Simulation summary

Task: estimate the PET-MAD, on structures that it relaxed and DFT didn't result for the Ga5Ni2La(1 0 3) surface (space group No. 71) (remark: on (103), S next to La, H to La and Ni).
Answer: H2S dissociation barrier from the adsorbed state, with energies and relaxed structures from a machine-learned interatomic potential 0.32 eV and transition-state energy for H2S dissociation (MLIP energies and geometries) -0.62 eV

Task: estimate the PET-MAD, on structures that it relaxed and DFT didn't result for the Pt3Sc2Si5(1 0 1) surface (space group No. 72) (remark: on (101), S next to Sc, H to Pt and Sc).
Answer: H2S dissociation barrier from the adsorbed state, with energies and relaxed structures from a machine-learned interatomic potential 0.16 eV and transition-state energy for H2S dissociation (MLIP energies and geometries) -0.61 eV